Simulation summary

| Formula | Symmetry | System | measured | Functional | Remark | Result |
|---|---|---|---|---|---|---|
| Zr<sub>4</sub>Ti<sub>5</sub>As<sub>2</sub> | Pbam | - | - | DFT (LDA) | - | average volume per atom 17.6 A^3/atom |
| Ti<sub>3</sub>AlC<sub>2</sub> MAX phase | - | - | density 4.24 g/cm³ (ceramic) | DFT (r2SCAN) | - | density ρ 4.25 g/cm^3; energy relative to competing phases -9 meV per atom; atomization energy per atom 6.36 eV/atom; DOS(E<sub>F</sub>) 0.28 per eV per atom |
| Rb2Na2Sn2Sb2BrCl | P-3m1 | (01-13) surface | - | r2SCAN+rVV10 | - | specific surface energy 0.49 J/m^2 |
| KTe2 | C2/c | - | - | DFT (r2SCAN) | - | density ρ 4.18 g/cm^3; energy relative to competing phases 32 meV per atom; atomization energy per atom 2.49 eV/atom |
| TlCuO | I-4m2 | temperature: 300, bands: hse06, carriers: holes, doping: 19 | - | r2SCAN's bands fitted to HSE06's (with spin-orbit coupling) | - | HSE06 band gap of the underlying bands, including spin–orbit coupling 1.38 eV |
| ZrNb<sub>3</sub>O<sub>8</sub> | P-4m2 | - | - | DFT (r2SCAN) | - | reflectance difference between polarizations at 633 nm 39 points; ⟨ε<sub>2</sub>^inter⟩ (λ = 800–2500 nm) 3.6; average 700–1350 nm optical absorption per particle volume for a small spherical nanoparticle in water 18.8 μm² per μm³; average 400–700 nm optical absorption per particle volume for a small spherical nanoparticle in water 22.7 μm² per μm³ |
| alpha-As<sub>2</sub>Se<sub>3</sub> | - | - | optical gap 2.0 eV (monoclinic, single crystal, 10 K, direct-transition fit to absorption edge) | r2SCAN+rVV10 | - | calculated band gap 1.50 eV |
| Ti<sub>3</sub>BeB<sub>5</sub> | P-62m | - | - | DFT (r2SCAN) | - | density ρ 4.30 g/cm^3; energy relative to competing phases 18 meV per atom; atomization energy per atom 6.36 eV/atom; DOS(E<sub>F</sub>) 0.20 per eV per atom |
| Ag<sub>2</sub>Be<sub>6</sub>GaAlO<sub>10</sub> | P-3m1 | - | - | DFT (r2SCAN) | - | density ρ 5.06 g/cm^3; energy relative to competing phases 42 meV per atom; atomization energy per atom 5.63 eV/atom |
| BSb | F-43m | - | - | HSEsol | - | calculated band gap 1.17 eV |
| TaBeB | P6<sub>3</sub>/mmc | (11-24) surface | - | DFT (r2SCAN) | - | specific surface energy 3.69 J/m^2 |
| Ta<sub>4</sub>Nb<sub>2</sub>C<sub>5</sub> | R-3m | - | - | DFT (r2SCAN) | - | calculated band gap 0.00 eV |
| Y<sub>4</sub>Rh<sub>3</sub>PtSbTe<sub>3</sub> | R3m | - | - | hybrid DFT (HSE06) | - | calculated band gap 0.64 eV |
| Co<sub>3</sub>Mn<sub>3</sub>Ge<sub>2</sub>Te<sub>4</sub> | P-6m2 | - | - | DFT-PBEsol | - | average volume per atom 18.2 A^3/atom |
| AgVO3 | Pm | - | - | r2SCAN+U | - | elastic shear modulus 25 GPa; Young's modulus of elasticity 65 GPa |
| Sc<sub>5</sub>N<sub>4</sub>H | I4/m | - | - | DFT (r2SCAN) | - | formation energy from the elements -1.83 eV/atom |
| IrPTe | Pbca | - | - | DFT (r2SCAN) | - | average volume per atom 18.9 A^3/atom |
| Rh<sub>3</sub>Sn<sub>2</sub>Ge | P-6 | (0001) surface | - | DFT (r2SCAN) | - | WF 4.60 eV |
| MgTe | F-43m | (211) surface | - | DFT (r2SCAN) | - | specific surface energy 0.54 J/m^2 |
| Bi<sub>2</sub>SnS<sub>4</sub> | R-3m | - | - | r2SCAN with the gap of HSE06, with independent particles | - | extinction coefficient k of the film at 365 nm 3.22; optical constant n of the film at a wavelength of 365 nm 4.06 |
| Zn3Ge2As4P2H4 | I-42d | - | - | r2SCANh | - | calculated minimum direct energy gap 1.94 eV; calculated E<sub>g</sub> (with SOC) 1.89 eV; density ρ 4.30 g/cm^3; energy relative to competing phases 71 meV per atom |
| TbOCl | P4/nmm | (001) surface | - | DFT (r2SCAN) | 4f levels left out | VBM depth below vacuum 7.76 eV |
| CdMnO<sub>2</sub> | I-42d | - | - | r2SCAN+U | - | formation energy from the elements -1.59 eV/atom |
| CsKSb | R-3m | - | - | r2SCAN+rVV10 | - | elastic shear modulus 7 GPa; Young's modulus of elasticity 18 GPa |